DFT results

compound  symmetry  method  linear dichroism in Be K-edge XAS [Mb]  BSE core-exciton binding energy of the first Be K-edge peak [eV]
tetragonal Be(NO3)2  I-42d, No. 122  BSE on r²SCAN  15.900  3.3